We ran the study of adsorption in HSE06 (starting from r2SCAN's structures) on the wolframite-type ScNbO4 (010) surface (slab: large) and found that its HSE06 adsorption energy of NH3 is -0.98 eV.
We ran the study of adsorption in HSE06 (starting from r2SCAN's structures) on the (10-11) surface of SrBe3O4 [P-62c] and found that its HSE06 adsorption energy of NH3 is -1.66 eV.
When a (0001) slab of cesium titanium tungsten oxide Cs2TiW3O12 [R-3m] is calculated with the study of adsorption in HSE06 (starting from r2SCAN's structures), the HSE06 adsorption energy of NH3 is -1.47 eV.